Calculated properties

PBEsol run on amorphous SiO2 with 4.1 Si-CH3 per nm², band of the symmetric C-H stretch of CH3 bonded to Si (6 modes per cell), 1.5 nm² cell (remark: not checked against measurements; one small patch, and a learned potential made the glass) finished: IR intensity per cell from the dynamic dipole normal to the surface = 4.3 km/mol
PBEsol run on Si(100)-(2×1), with one NH2 and one H on each dimer, and every NH2 on the same side of the row, band of the symmetric N-H stretch of NH2 bonded to Si (the higher in wavenumber of 2 such; one mode per cell) at the reacting site after the step N-H* + MoO2Cl2 → N-MoO2Cl* + HCl, 1.2 nm² cell (remark: not checked against measurements; the product may have lower forms) finished: IR intensity per cell from the dynamic dipole normal to the surface = 3.9 km/mol